Simulation summary

Within r²SCAN, CrGe3 in Cmmm, No. 65 is found to have a largest site-resolved magnetic moment of 3.34 μ_B, a spontaneous magnetization of 0.02 T and a modulus of the electron spin polarization P(EF) of 30 %.
Within r²SCAN+U, BiCrGeO5 in Pbam is found to have a largest site-resolved magnetic moment of 2.41 μ_B, a spontaneous magnetization of 0.00 T and an energy gain of the FM state over the most stable alternative spin configuration of -41 meV per magnetic atom.
Within HSE, CoPtGa2O6 in Ibca, No. 73 is found to have a largest site-resolved magnetic moment of 2.58 μ_B, a spontaneous magnetization of 0.00 T and an energy gain of the FM state over the most stable alternative spin configuration of -2 meV per magnetic atom.
Within r²SCAN, Cu3ZrO4 in P1 is found to have a largest site-resolved magnetic moment of 0.60 μ_B, a spontaneous magnetization of 0.02 T, a modulus of the electron spin polarization P(EF) of 2 % and an energy gain of the FM state over the most stable alternative spin configuration of -36 meV per magnetic atom.
MgFeC2 in P63/mmc, No. 194 was studied in r²SCAN, where its largest site-resolved magnetic moment equals 2.52 μ_B, its spontaneous magnetization equals 0.00 T, its modulus of the electron spin polarization P(EF) equals 0.00 % and its energy gain of the FM state over the most stable alternative spin configuration equals -14.7 meV per magnetic atom.
Within r²SCAN, Sc3Fe3BeSi2 in P-62m, No. 189 is found to have a largest site-resolved magnetic moment of 2.67 μ_B, a spontaneous magnetization of 0.57 T, a modulus of the electron spin polarization P(EF) of 15 % and an energy gain of the FM state over the most stable alternative spin configuration of 5.6 meV per magnetic atom.
Within r²SCAN, Mn3RuH in P4/mmm, No. 123 is found to have a largest site-resolved magnetic moment of 3.32 μ_B, a spontaneous magnetization of 0.90 T and a modulus of the electron spin polarization P(EF) of 44 %.
Ba6Ni2O9 in Pmmm, No. 47 was studied in r²SCAN (remark: the magnetic order is undecided), where its largest site-resolved magnetic moment equals 1.06 μ_B, its spontaneous magnetization equals 0.09 T, its modulus of the electron spin polarization P(EF) equals 53 % and its energy gain of the FM state over the most stable alternative spin configuration equals 1.6 meV per magnetic atom.
BiMoO3 in P21/c, No. 14 was studied in r²SCAN+rVV10 (remark: the magnetic order is undecided), where its largest site-resolved magnetic moment equals 0.24 μ_B, its spontaneous magnetization equals 0.02 T, its modulus of the electron spin polarization P(EF) equals 16 % and its energy gain of the FM state over the most stable alternative spin configuration equals 0.0 meV per magnetic atom.
CuNiCoFeO4 in Pm, No. 6 was studied in r²SCAN+U (remark: the magnetic order is undecided), where its largest site-resolved magnetic moment equals 3.90 μ_B, its spontaneous magnetization equals 0.40 T and its energy gain of the FM state over the most stable alternative spin configuration equals -78 meV per magnetic atom.
CoFe3In4O12 in P63/mmc, No. 194 was studied in r²SCAN+U (remark: the magnetic order is undecided), where its largest site-resolved magnetic moment equals 3.85 μ_B and its spontaneous magnetization equals 0.00 T.
Within r²SCAN+rVV10, CoPt2Te4 in P3m1 is found to have a largest site-resolved magnetic moment of 2.18 μ_B and a modulus of the electron spin polarization P(EF) of 18 %.
CrV2O2F4 in Pmn21 was studied in r²SCAN+U, where its largest site-resolved magnetic moment equals 2.48 μ_B, its spontaneous magnetization equals 0.92 T and its energy gain of the FM state over the most stable alternative spin configuration equals 3 meV per magnetic atom.
Pt2SnVSe6 in Pm, No. 6 was studied in r²SCAN+rVV10 (remark: the magnetic order is undecided), where its largest site-resolved magnetic moment equals 1.59 μ_B, its spontaneous magnetization equals 0.07 T, its modulus of the electron spin polarization P(EF) equals 39 % and its energy gain of the FM state over the most stable alternative spin configuration equals 0.0 meV per magnetic atom.
Within r²SCAN+rVV10, GdZrO4 in Pbam, No. 55 is found to have a largest site-resolved magnetic moment of 6.87 μ_B, a spontaneous magnetization of 0.00 T and an energy gain of the FM state over the most stable alternative spin configuration of -2 meV per magnetic atom.
Within r²SCAN+U, NiSc2O4 in P-1, No. 2 (remark: the magnetic order is undecided) is found to have a largest site-resolved magnetic moment of 1.68 μ_B, a spontaneous magnetization of 0.30 T and an energy gain of the FM state over the most stable alternative spin configuration of 0.0 meV per magnetic atom.
BaCuFeO3 in Pna21, No. 33 was studied in r²SCAN+U, where its largest site-resolved magnetic moment equals 3.67 μ_B, its spontaneous magnetization equals 0.00 T and its energy gain of the FM state over the most stable alternative spin configuration equals -132 meV per magnetic atom.
Within r²SCAN+rVV10, Li3Ba2EuBi3 in P63/mcm, No. 193 (remark: the magnetic order is undecided) is found to have a largest site-resolved magnetic moment of 6.97 μ_B, a spontaneous magnetization of 0.29 T and an energy gain of the FM state over the most stable alternative spin configuration of 0.0 meV per magnetic atom.
SrBi2NiSe5 in P21/c was studied in r²SCAN, where its largest site-resolved magnetic moment equals 1.40 μ_B, its spontaneous magnetization equals 0.00 T and its energy gain of the FM state over the most stable alternative spin configuration equals -14 meV per magnetic atom.
Within r²SCAN, Ti4RuGe in P1 is found to have a largest site-resolved magnetic moment of 0.93 μ_B, a spontaneous magnetization of 0.00 T and a modulus of the electron spin polarization P(EF) of 0.00 %.
Mg2Fe2Se5 in P2/c was studied in r²SCAN+rVV10, where its largest site-resolved magnetic moment equals 3.21 μ_B, its spontaneous magnetization equals 0.00 T, its modulus of the electron spin polarization P(EF) equals 0.00 % and its energy gain of the FM state over the most stable alternative spin configuration equals -381 meV per magnetic atom.
Within r²SCAN+U+rVV10, Ga2SnVO4 in P-1 is found to have a largest site-resolved magnetic moment of 1.96 μ_B, a spontaneous magnetization of 0.00 T, a modulus of the electron spin polarization P(EF) of 0.00 % and an energy gain of the FM state over the most stable alternative spin configuration of -93 meV per magnetic atom.
Within r²SCAN, BaLa5Ga3 in Pnma is found to have a largest site-resolved magnetic moment of 0.20 μ_B, a spontaneous magnetization of 0.08 T, a modulus of the electron spin polarization P(EF) of 66 % and an energy gain of the FM state over the most stable alternative spin configuration of 8 meV per magnetic atom.
Within GGA-PBEsol, MnPtSi2 in P21/m, No. 11 is found to have a largest site-resolved magnetic moment of 0.70 μ_B, a spontaneous magnetization of 0.00 T, a modulus of the electron spin polarization P(EF) of 0.00 % and an energy gain of the FM state over the most stable alternative spin configuration of -8 meV per magnetic atom.
Within r²SCAN+U+rVV10, CoSnF7 in P-1, No. 2 is found to have a largest site-resolved magnetic moment of 2.98 μ_B.
Within r²SCAN, CoSe2 in Pbca, No. 61 is found to have a largest site-resolved magnetic moment of 1.12 μ_B, a spontaneous magnetization of 0.23 T, a modulus of the electron spin polarization P(EF) of 100 % and an energy gain of the FM state over the most stable alternative spin configuration of 32 meV per magnetic atom.
Pt2Au2ZrO5 in P-3m1, No. 164 was studied in r²SCAN (remark: the magnetic order is undecided), where its largest site-resolved magnetic moment equals 0.35 μ_B, its spontaneous magnetization equals 0.01 T, its modulus of the electron spin polarization P(EF) equals 26 % and its energy gain of the FM state over the most stable alternative spin configuration equals 0.0 meV per magnetic atom.
Within r²SCAN+U, V5O8 in Cc, No. 9 is found to have a largest site-resolved magnetic moment of 1.54 μ_B, a spontaneous magnetization of 0.76 T and an energy gain of the FM state over the most stable alternative spin configuration of 3 meV per magnetic atom.
Within HSE, Mg3VO4 in Cmmm, No. 65 is found to have a largest site-resolved magnetic moment of 2.20 μ_B, a spontaneous magnetization of 0.00 T and an energy gain of the FM state over the most stable alternative spin configuration of -145 meV per magnetic atom.
Cr2MnAs2 in C2/m, No. 12 was studied in r²SCAN+rVV10, where its largest site-resolved magnetic moment equals 3.74 μ_B, its spontaneous magnetization equals 0.00 T, its modulus of the electron spin polarization P(EF) equals 0.00 % and its energy gain of the FM state over the most stable alternative spin configuration equals -230 meV per magnetic atom.
Fe5Ni2Be6 in R-3m, No. 166 was studied in GGA-PBEsol, where its largest site-resolved magnetic moment equals 1.68 μ_B, its spontaneous magnetization equals 0.84 T, its modulus of the electron spin polarization P(EF) equals 18 % and its energy gain of the FM state over the most stable alternative spin configuration equals 15 meV per magnetic atom.
Al2NbVTe6 in P-1 was studied in r²SCAN+rVV10 (remark: the magnetic order is undecided), where its largest site-resolved magnetic moment equals 2.60 μ_B, its spontaneous magnetization equals 0.00 T, its modulus of the electron spin polarization P(EF) equals 6 % and its energy gain of the FM state over the most stable alternative spin configuration equals -2 meV per magnetic atom.